crystal & symmetry & theory & result \\
\hline
trigonal Au6Cs3S5Tl & P31m & r2SCAN+rVV10 & bulk/shear modulus ratio 2.46; longitudinal speed of sound 1.90 km s⁻¹; transverse acoustic velocity 0.97 km s⁻¹; mean sound speed 1.09 km s⁻¹; ΘD 103 K; minimum lattice contribution to the thermal conductivity 0.22 W/(m·K) \\
orthorhombic AgCl5MnTl2 & Cmc21 & r2SCAN+U+rVV10 & average manganese spin moment with its induced spin polarisation included 5 μ_B \\
triclinic Cl8CsH2Sb & P-1 & r2SCAN+rVV10 shifted to the HSE06 gap & index of refraction at 34° to the b-axis for a wavelength of 589 nm 1.77; n(589 nm) at 31° from the a axis 1.78; n at 589 nm along the indicatrix axis 28° from the crystallographic c axis 1.82 \\
orthorhombic Ir2LaMg5 & Immm & DFT (r2SCAN) & electronic DOS at the Fermi energy 0.39 per eV per atom \\
Pd8InSb2 & C2/m & DFT (r2SCAN) & real part ε1 of the complex permittivity for 633 nm light -5.8; imaginary part of the dielectric function at 633 nm 18 \\
trigonal Ba3O9Sn2Y & P-3m1 & DFT (r2SCAN) & Ba 5p PDOS per atom integrated over occupied states 5.9; occupied Ba 5p band center relative to the Fermi level -10.52 eV; Y 4d PDOS per atom integrated over occupied states 1.4; occupied Y 4d band center relative to the Fermi level -2.10 eV; Sn 5s PDOS per atom integrated over occupied states 0.6; occupied Sn 5s band center relative to the Fermi level -6.01 eV \\
triclinic B4O7Rb2 & P-1 & DFT (r2SCAN) & E_form -2.56 eV atom⁻¹ \\
orthorhombic Al2B2CrMo & Amm2 & DFT (r2SCAN) & Mo 4d PDOS per atom integrated over occupied states 5.4; occupied Mo 4d band center relative to the Fermi level -3.50 eV; Cr 3d PDOS per atom integrated over occupied states 5.3; occupied Cr 3d band center relative to the Fermi level -2.41 eV; Al 3p PDOS per atom integrated over occupied states 2.1; occupied Al 3p band center relative to the Fermi level -4.70 eV \\
rhombohedral LaLi3Te3 & R-3 & r2SCAN+rVV10 & Li-site Vzz -0.016 ×10²¹ V/m²; ηQ(Li) 0.61; Li NQCC (absolute value) 0.015 MHz; highest Li NQR frequency 0.008 MHz; La-site Vzz -0.97 ×10²¹ V/m²; ηQ(La) 0.00 \\
rhombohedral Pd3Te4 & R-3m & r2SCAN+rVV10 & maximum ρλ over the transport axes 24.7 ×10⁻¹⁶ Ω m² \\
Bi2NiF8 & C2/m & r2SCAN+U+rVV10 & C46 -2.8 GPa \\
rhombohedral CdIn4P4Se & R3m & r2SCAN+rVV10 & modulus of rigidity (G) 29.0 GPa; E 76.0 GPa; transverse contraction ratio 0.31; density 4.94 g cm⁻³; bulk modulus of elasticity 67.0 GPa; universal anisotropy factor AU 0.80 \\
Pd2PtAs & Cmcm & DFT (r2SCAN) & E_form -0.26 eV atom⁻¹ \\
xenotime-type AsErO4 & - & DFT (r2SCAN) & me* (∥ ab) 0.48 mₑ; electron effective mass me* along the c direction 0.42 mₑ \\
orthorhombic Cu6Zn5 & Immm & DFT (r2SCAN) & wavelength at the reflectance minimum 440 nm; R_min at the reflectivity dip 53 % \\
orthorhombic Ag5Au3Ba2 & Ibam & DFT (r2SCAN) & electronic DOS at the Fermi energy 0.26 per eV per atom \\
orthorhombic CaFeNiO9P2 & Pnma & r2SCAN+U & valence band effective density of states Nv at 300 K 6.6e+20 cm^-3; valence-band separation Ev1 − Ev2 within the VBM spin channel 0.00 eV; energy offset to the valence-band maximum of the other spin channel 0.02 eV \\
monoclinic Ba5LaPt4 & C2/m & DFT (r2SCAN) & average partial charge on barium by Bader partitioning 0.95 e; average partial charge on lanthanum by Bader partitioning 1.60 e; average partial charge on platinum by Bader partitioning -1.59 e \\
Ca2ZrMoO6 & P21/c & r2SCAN+U & modulus of rigidity (G) 87.8 GPa; E 225 GPa; transverse contraction ratio 0.28; density 4.84 g cm⁻³; bulk modulus of elasticity 170 GPa; universal anisotropy factor AU 0.27 \\
K3PaS8 & I-42m & r2SCAN+rVV10 & me* 13.00 mₑ \\
Pt2ZnIn & P4/mmm & DFT (r2SCAN) & Pt 5d PDOS per atom integrated over occupied states 9.2; occupied Pt 5d band center relative to the Fermi level -3.71 eV; Zn 3d PDOS per atom integrated over occupied states 10; occupied Zn 3d band center relative to the Fermi level -7.66 eV; In 5s PDOS per atom integrated over occupied states 1.0; occupied In 5s band center relative to the Fermi level -7.52 eV \\
tetragonal Ge2Mg2Sr & I4/mmm & DFT (r2SCAN) & C11 113 GPa; C12 12.3 GPa; C13 26.8 GPa; C33 101 GPa; C44 38.0 GPa; C66 29.1 GPa \\
monoclinic Be2Cl6Mn & C2/c & hybrid DFT (HSE06) & theoretical minimum direct band gap 5.97 eV \\
tetragonal AlLa2Ni3Si4 & P-4m2 & DFT (r2SCAN) & Al NQCC (absolute value) 5.17 MHz; highest Al NQR frequency 1.55 MHz \\